First-principles data

* NaPd3B (space group P6/mmm): r²SCAN+SOC volume 15 Å³ per atom
* ZnPb2I6 (space group C2/m, #12): rVV10 volume 40 Å³ per atom
* Li2MoOF5 (space group Cm, #8): r2SCAN meta-GGA volume 11 Å³ per atom
* ZnB2O4 (space group C2/c, #15): DFT (PBEsol) volume 8 Å³ per atom